Computed values

| crystal | symmetry | system | method | remark | result |
|---|---|---|---|---|---|
| gas-phase negative ion formation via e⁻ + OsF5 → OsF4 + F⁻ | - | - | CCSD(T)//ωB97X-D3(BJ) | not checked against measurements; a ground state's spin is unsure | thermochemical onset at 0 K -0.34 eV |
| GaN | - | nitrogen monovacancy complexed with sulfur substituting for nitrogen, charge +1, spin 1/2, about C1 symmetry, nucleus: Ga with 3 N at 1.93 to 1.95 Å, with the most spin | HSE06 | the isotropic part lacks core polarization | gallium-69 hyperfine parameter along the principal axis of weakest coupling 602 MHz; intermediate-magnitude principal value of the ⁶⁹Ga hyperfine tensor 604 MHz; principal value of A(⁶⁹Ga) with the greatest magnitude 709 MHz |
| gaseous Ru(NMe2)3 | - | name: tris(dimethylamido)ruthenium | binary-encounter-Bethe (BEB) theory on G0W0 levels//ωB97X-D3(BJ) | not checked against measurements | σ_ion (total, electron impact, 8 eV) 0.362 Å²; σ_ion (total, electron impact, 10 eV) 2.09 Å²; σ_ion (total, electron impact, 12 eV) 3.90 Å²; σ_ion (total, electron impact, 15 eV) 7.52 Å²; σ_ion (total, electron impact, 20 eV) 15.1 Å²; σ_ion (total, electron impact, 30 eV) 25.4 Å² |
| aqueous cleavage of the Si-N bond of the silicon oxynitride cluster model Si(OSiH3)2(NH2)-NHSiH3 by HF with HCl | - | 1 M pre-complexed etchant, +3 explicit H2O, associative route, alternative to the lowest route found | ωB97M-V/C-PCM//B3LYP-D4 | this method missed its lab check; ωB97M-V's Si-N barriers are far below those from measured etch rates | ΔG‡ at 25 °C (maximum rise in G from the reactants or any prior minimum) 43.7 kJ mol⁻¹ |
| elementary step CCHCHCHC* → CHCHCHC* + C* on an Mo/Si-terminated tetragonal MoSi2(110) slab | - | - | harmonic transition-state theory on RPBE//rev-vdW-DF2 | - | log10 kf(200 °C) in s⁻¹ 1.6; log10 kf(300 °C) in s⁻¹ 3.7; log10 kf(400 °C) in s⁻¹ 5.1; log10 of the reverse rate constant in s⁻¹ at 300 °C, per site at unit coverages 5.7 |
| Ni(CO) adsorbed on Al/Ni-terminated NiAl(110) precovered with 4.3 Al(CH3) per nm² | - | 0.94 nm² cell | rev-vdW-DF2 | - | net Bader charge of the adsorbate -2.27 e; Δφ on adsorption 0.60 eV; ω_max of the adsorbate (harmonic) 1964 cm-1 |
| Ga3AlP4 | P-43m, no. 215 | interstitial silicon, ordered phase of the alloy | HSE06 | the guest may have taken a host atom's site | minimum Si–P interatomic distance in charge state +4 2.25 Å; minimum Si–P interatomic distance in charge state 0 2.27 Å; minimum Si–Ga interatomic distance in charge state -2 2.32 Å |
| amorphous SiO2 surface with 1.4 free OH/nm² | - | etch step (*O)3Si(OH) + HF(g) + H2O(g) → (*O)3SiF + H2O(g) + H2O(g) (HF replacing OH, with H2O as the proton's relay), Si site, reactant r(Si-O) = 1.62, 1.63, 1.65, 1.66 Å, rupture of the 1.62 Å bond, A_cell = 1.45 nm² | rev-vdW-DF2//r2SCAN+rVV10 | r2SCAN+rVV10 missed its lab check on barriers; one patch of a glass that a learned potential made; one site of one small amorphous model; the surface is metastable, as it has a lower form | forward barrier from the adsorbed state 0.66 eV; ETS (relative to separated reactants) -0.58 eV; reverse activation barrier with respect to the adsorbed final state 0.47 eV; largest forward energy span between any two states of the reaction profile, including desorption 0.87 eV |